Simulation summary

Crystal & Symmetry & System & Theory & Result \\
\hline
Zr$_{3}$Ir$_{2}$RhAl$_{3}$(10$\bar{1}$0) & P$\bar{6}$2m, No. 189 & 12.2 Å thick film & r²SCAN & ⟨d$_{NN}$⟩ 2.621 Å; slab thickness between the outermost nuclei 10.67 Å; min. internuclear distance 2.520 Å \\
LiCo6Ge6 & P6/mmm & (10-11) surface, 7.5 Å film & PBEsol & ⟨d$_{NN}$⟩ 2.364 Å; slab thickness between the outermost nuclei 6.335 Å; min. internuclear distance 2.261 Å \\
Fe4Co4Ni5 & I4/m & (100) surface, 4.5 Å film & PBEsol & ⟨d$_{NN}$⟩ 2.373 Å; slab thickness between the outermost nuclei 4.030 Å; min. internuclear distance 2.319 Å \\
NaAg$_{2}$Cl$_{3}$(1 0 0) & I4/mmm, No. 139 & 7.8 Å thick film & HSE06 & ⟨d$_{NN}$⟩ 2.674 Å; slab thickness between the outermost nuclei 6.214 Å; min. internuclear distance 2.606 Å \\
ZrNbSb & I4/mmm & (001) surface, 22.3 Å film & r²SCAN & ⟨d$_{NN}$⟩ 2.920 Å; slab thickness between the outermost nuclei 19.51 Å; min. internuclear distance 2.911 Å \\
NpS$_{2}$(0 0 1) & P4/nmm, No. 129 & 22.4 Å thick film & PBEsol & ⟨d$_{NN}$⟩ 2.758 Å; slab thickness between the outermost nuclei 20.41 Å; min. internuclear distance 2.725 Å \\
NbCoAl(1 0 0) & Pnma, No. 62 & 9.0 Å thick film & r²SCAN & ⟨d$_{NN}$⟩ 2.410 Å; slab thickness between the outermost nuclei 8.677 Å; min. internuclear distance 2.363 Å \\
CrGaSe$_{3}$ & Cmc2$_{1}$, No. 36 & two-dimensional (2D) nanosheet, 1L & r2SCAN+rVV10 & ⟨d$_{NN}$⟩ 2.415 Å; vertical height h between the lowest and highest atoms 7.094 Å; length of lattice vector a 3.762 Å; b-axis lattice constant 6.157 Å \\